Simulation summary

Within r2SCAN, monoclinic Cr5GaSe8 (space group No. 12) is found to have a density ρ of 5.32 g/cm3, an energy relative to the most stable decomposition products of 69 meV per atom and a cohesive energy of the solid of 3.63 eV atom⁻¹.

A (10-1) slab of monoclinic AsBa2H2PSr2 (space group No. 11) was studied in r2SCAN+rVV10, where its γ_surf equals 0.60 J m-2.

The (02-21) surface of CaGdCoNi3 (space group R3m) was studied in r2SCAN, where its γ_surf equals 1.36 J m-2.

Hf2TiB6 (space group P6/mmm) was studied in r2SCAN, where its density ρ equals 9.19 g/cm3, its energy relative to the most stable decomposition products equals 11 meV per atom, its cohesive energy of the solid equals 7.14 eV atom⁻¹ and its N(EF) equals 0.11 per eV per atom.

Within strained cells' levels (r2SCAN, without spin-orbit coupling), tetragonal Cu2Te4TiZn (space group No. 111) (temperature: 600, bands: hse06, carriers: holes, doping: 19) is found to have a hole deformation potential Ξh of 1.2 eV.

Within the Boltzmann equation for a metal (on r2SCAN's electron-phonon coupling, with PBEsol's spin-orbit correction), rhombohedral HfN2Zr (space group No. 166) (spin-orbit: if heavy) is found to have a phonon-limited electrical resistivity at room temperature of 19.16 uOhm cm, a r2SCAN electron-phonon resistivity at room temperature in the lowest-resistivity direction, including any SOC correction of 17.96 uOhm cm, a r2SCAN electrical resistivity anisotropy ratio (max/min, including any SOC correction) of 1.23, an electron λ_mfp (300 K, r2SCAN, any SOC correction applied) of 4.3 nm, a Drude relaxation time at room temperature (r2SCAN, with any spin-orbit correction) of 4.2 fs and a line resistivity at 8 nm linewidth and 300 K (square cross-section, r2SCAN with any spin-orbit coupling correction) of 27.0 uOhm cm.

Within r2SCAN, orthorhombic Ag3ClRu4SeTe8 (space group No. 31) is found to have a density ρ of 7.91 g/cm3, an energy relative to the most stable decomposition products of 60 meV per atom, a cohesive energy of the solid of 3.61 eV atom⁻¹ and a N(EF) of 0.03 per eV per atom.

orthorhombic GaN4PSi (space group No. 24) was studied in r2SCAN, where its E_form equals -0.75 eV atom⁻¹.

Within Meep, on r2SCAN with the gap of HSE06, rhombohedral Ca3F2MgN6Zn6 (space group No. 160) is found to have a wire-grid PER at 193 nm of 38.7 dB and an optical transmission through the wire-grid polarizer (WGP) at 193 nm of 26 %.

Within r2SCAN+rVV10, tetragonal digallium pentatelluride (space group No. 126) is found to have a modulus of rigidity of 18 GPa and a tensile modulus of 43 GPa.

Within r2SCAN, tetragonal GaMg12N4P3 (space group No. 123) is found to have a site magnetic moment (max.) of 0.10 μB, a spontaneous magnetization of 0.02 T and an absolute spin polarisation at the Fermi level of 77 %.

6H-perovskite Ba3CaO9Ru2 was studied in Meep, on r2SCAN with the gap of HSE06, where its wire-grid PER at 193 nm equals 14.9 dB and its optical transmission through the wire-grid polarizer (WGP) at 193 nm equals 40 %.

hexagonal C40 titanium disilicide was studied in r2SCAN, for the best-conducting or the mean polarisation (remark: above a zero of ε1 at 1.62 eV that is too damped to count), where its energy ħω_pl of the lowest plasma resonance (highest-conductivity or mean polarisation) equals 19.35 eV.

monoclinic CsP3Rb4Sn (space group No. 14) was studied in Boltzmann equation in r2SCAN+rVV10, where its off-diagonal share of the phonon thermal conductivity at room temperature (r2SCAN including dispersion interactions) equals 41 %, its r2SCAN Boltzmann-transport lattice thermal conductivity anisotropy (highest/lowest direction) at room temperature equals 1.11, its κ_lat along the lowest-conductivity axis (T = 300 K, BTE, r²SCAN) equals 0.36 W/(m·K), its mean fractional phonon linewidth ⟨Γ/ω⟩ at room temperature from vdW-corrected r²SCAN equals 4.5 % and its average lattice thermal conductivity at room temperature from the Boltzmann transport equation with r2SCAN equals 0.38 W/(m·K).

Within r2SCAN, orthorhombic AlGaN2 (space group No. 26) is found to have a density ρ of 4.76 g/cm3, an energy relative to the most stable decomposition products of 3 meV per atom and a cohesive energy of the solid of 5.14 eV atom⁻¹.

Within r2SCAN, hexagonal InSe2Ta (space group No. 194) is found to have a density ρ of 7.88 g/cm3, an energy relative to the most stable decomposition products of -10 meV per atom, a cohesive energy of the solid of 4.58 eV atom⁻¹ and a N(EF) of 0.42 per eV per atom.

alpha-PbF2 (space group Pnma) was studied in r2SCAN+rVV10, where its modulus of rigidity equals 18 GPa and its tensile modulus equals 50 GPa. In experiments on PbF2 (phase not stated), the shear modulus is 22.4 GPa. In experiments on PbF2 (β, Fm-3m), the Young's modulus is 60.6 GPa.

Within r2SCAN, cubic K12O6W (space group No. 229) is found to have a volume per atom of 43.9 Å3/atom.

A (102) slab of orthorhombic BaBr4Zn (space group No. 52) was studied in r2SCAN, where its γ_surf equals 0.21 J m-2.

orthorhombic NiO3Pd2 (space group No. 66) was studied in r2SCAN+U, where its modulus of rigidity equals 43 GPa and its tensile modulus equals 120 GPa.

Within r2SCAN, a (201) slab of monoclinic STe2Zn3 (space group No. 4) is found to have a γ_surf of 0.29 J m-2.

The (100) surface of α-MoO3 (space group Pnma) was studied in r2SCAN+D4, where its ionization potential equals 8.87 eV. As measured, MoO3 (Pnma) has an ionisation energy of 9.5 eV.

A (110) slab of orthorhombic AlHfSiZr (space group No. 38) was studied in PBEsol, where its γ_surf equals 1.95 J m-2.

trigonal Cr2Mn2Ni2O9 (space group No. 165) was studied in r2SCAN+U, where its B0 equals 224 GPa.

Within HSE06, rhombohedral AsBaGeSbSn (space group No. 160) is found to have a net spin moment of 0.00 μB per atom.

Within r2SCAN+rVV10, In2GaAlSiTe4 (space group P-3m1) is found to have a density ρ of 5.07 g/cm3, an energy relative to the most stable decomposition products of 31 meV per atom and a cohesive energy of the solid of 3.35 eV atom⁻¹.

AgZn2GaTe4 (space group I-42m) was studied in HSE06, where its calculated smallest direct gap equals 1.66 eV.

The (112) surface of NaLiCa4Sb2O2 (space group Pmm2) was studied in r2SCAN+rVV10, where its γ_surf equals 0.81 J m-2.

A (10-11) slab of hexagonal scandium monoarsenide (space group No. 194) was studied in r2SCAN, where its γ_surf equals 1.25 J m-2.

A (101) slab of monoclinic trifluoroamine oxide (space group No. 14) was studied in r2SCAN+rVV10, where its γ_surf equals 0.10 J m-2.

Within r2SCAN, rhombohedral BiTeY2 (space group No. 166) is found to have a calculated Eg of 0.00 eV.

orthorhombic Au3CuRb3 (space group No. 63) was studied in r2SCAN+rVV10, where its volume per atom equals 29.3 Å3/atom.